{"compound": "rhombohedral Zn₄Cd₃Se₇", "space_group": "R3m, No. 160", "system": "(0001) biaxial strain, ε = +2%", "method": "MACE-MPA-0+D3(BJ) (machine-learned potential)", "remark": "without LO-TO splitting", "highest phonon wavenumber at q = 0 (without LO–TO splitting) [cm-1]": 224}
{"compound": "AuAsS2", "space_group": "Pm", "method": "SevenNet-l3i5+D3(BJ) (machine-learned potential)", "remark": "doubtful: it relaxed to a cell whose proportions differ from the given one's by over 8%; without LO-TO splitting", "highest phonon wavenumber at q = 0 (without LO–TO splitting) [cm-1]": 406}